zincblende aluminum monophosphide, F in an interstitial position (F_i), charge state -1 by r2SCAN + T-matrix (remark: not checked against measurements; the defect's scattering is probably a little low; a charged defect's resonance can depend on the cell's size; rough, as an atom is too loosely held to be harmonic) => lowest resonant phonon-scattering frequency, sharp or broad, from the scattering phase shifts 1.8 THz
wurtzite GaN in P63mc, Li on Ga's site, charge -2 by r2SCAN + T-matrix (remark: not checked against measurements; the defect's scattering is probably a little low; a charged defect's resonance can depend on the cell's size) => lowest resonant phonon-scattering frequency, sharp or broad, from the scattering phase shifts 7.7 THz
IGZO in R3m, Ga-site La (La_Ga), ordered model, charge q = 0 by HSE06 (partly with r2SCAN force constants) + T-matrix (remark: not checked against measurements; the real, disordered material conducts heat much less well) => lowest resonant phonon-scattering frequency, sharp or broad, from the scattering phase shifts 2.0 THz
AlSb in F-43m, interstitial Fe, charge +1, 3 unpaired electrons by r2SCAN + T-matrix (remark: not checked against measurements; the defect's scattering is probably a little low; a charged defect's resonance can depend on the cell's size; leaves out scattering by the defect's spin or reorientation) => lowest resonant phonon-scattering frequency, sharp or broad, from the scattering phase shifts 2.6 THz
cubic boron nitride, B-site Ni (Ni_B), charge-neutral, N↑ − N↓ = 3 by r2SCAN + T-matrix (remark: not checked against measurements; leaves out scattering by the defect's spin or reorientation) => lowest resonant phonon-scattering frequency, sharp or broad, from the scattering phase shifts 7.4 THz
zincblende gallium monophosphide in F-43m, B in an interstitial position (B_i), charge state +1 by r2SCAN + T-matrix (remark: not checked against measurements; the defect's scattering is probably a little low; a charged defect's resonance can depend on the cell's size) => lowest resonant phonon-scattering frequency, sharp or broad, from the scattering phase shifts 1.7 THz
zincite (zinc monoxide), Na in an interstitial position (Na_i), charge state +1 by PBEsol (partly with r2SCAN force constants) + T-matrix (remark: not checked against measurements; the defect's scattering is probably a little low; a charged defect's resonance can depend on the cell's size) => lowest resonant phonon-scattering frequency, sharp or broad, from the scattering phase shifts 2.5 THz
β-gallium sesquioxide, O-site F (F_O), 3-fold O site, two of its bonds to octahedral Ga, q = +1 by r2SCAN + T-matrix (remark: not checked against measurements; the defect's scattering is probably a little low; a charged defect's resonance can depend on the cell's size) => lowest resonant phonon-scattering frequency, sharp or broad, from the scattering phase shifts 6.5 THz
zincblende gallium monoarsenide, Ga-site Na (Na_Ga), charge state -2 by HSE06 (partly with r2SCAN force constants) + T-matrix (remark: not checked against measurements; the defect's scattering is probably a little low; a charged defect's resonance can depend on the cell's size) => lowest resonant phonon-scattering frequency, sharp or broad, from the scattering phase shifts 1.5 THz
zincblende boron monophosphide in F-43m, B-site Sb (Sb_B), charge state +2 by HSE06 (partly with r2SCAN force constants) + T-matrix (remark: not checked against measurements; from a small supercell, whose images affect the defect strongly) => lowest resonant phonon-scattering frequency, sharp or broad, from the scattering phase shifts 3.9 THz
MgO in Fm-3m, Fe on Mg's site, charge +1, 5 unpaired electrons by HSE06 (partly with r2SCAN force constants) + T-matrix (remark: not checked against measurements; the defect's scattering is probably a little low; a charged defect's resonance can depend on the cell's size; leaves out scattering by the defect's spin or reorientation) => lowest resonant phonon-scattering frequency, sharp or broad, from the scattering phase shifts 6.6 THz
cubic indium monophosphide in F-43m, In-site Li (Li_In), charge state -2 by r2SCAN + T-matrix (remark: not checked against measurements; the defect's scattering is probably a little low; a charged defect's resonance can depend on the cell's size; the change in the bonds probably reaches beyond the atoms calculated) => lowest resonant phonon-scattering frequency, sharp or broad, from the scattering phase shifts 3.0 THz
ZnTe in F-43m, Sb on Zn's site, charge +1 by r2SCAN + T-matrix (remark: not checked against measurements; the defect's scattering is probably a little low; a charged defect's resonance can depend on the cell's size) => lowest resonant phonon-scattering frequency, sharp or broad, from the scattering phase shifts 1.0 THz
beta-trisilicon tetranitride in P63/m, N-site H (H_N), N site at Wyckoff position 2c (3-fold axis), q = +2 by PBEsol (partly with r2SCAN force constants) + T-matrix (remark: not checked against measurements; the defect's scattering is probably a little low; a charged defect's resonance can depend on the cell's size; this method makes the pure crystal's conductivity far too high; rough, as a distortion around the defect is nearly unstable) => lowest resonant phonon-scattering frequency, sharp or broad, from the scattering phase shifts 3.6 THz
wurtzite aluminium nitride in P63mc, Al-site Co (Co_Al), charge state -1, 3 unpaired electrons by PBEsol (partly with r2SCAN force constants) + T-matrix (remark: not checked against measurements; the defect's scattering is probably a little low; a charged defect's resonance can depend on the cell's size; leaves out scattering by the defect's spin or reorientation) => lowest resonant phonon-scattering frequency, sharp or broad, from the scattering phase shifts 4.5 THz
rutile tin(IV) oxide, Sn-site Al (Al_Sn), neutral charge state with 1 unpaired electron by PBEsol (partly with r2SCAN force constants) + T-matrix (remark: not checked against measurements; leaves out scattering by the defect's spin or reorientation; sensitive to a small gap between the defect's levels) => lowest resonant phonon-scattering frequency, sharp or broad, from the scattering phase shifts 2.7 THz